Simulation summary

Formula	Space group	Theory	Density of electronic states g(E) within roughly 0.2 eV on either side of the Fermi level [states/eV per atom]
SnSeTe	P-3m1	DFT-LDA	0.471